Simulation summary

I4/mmm SnF4(001) on Fm-3m HgF2(100) by r²SCAN+rVV10 => interfacial work of separation 0.711 J m-2, closest atomic contact across the interface 2.58 Å, interface dipole 0.495 eV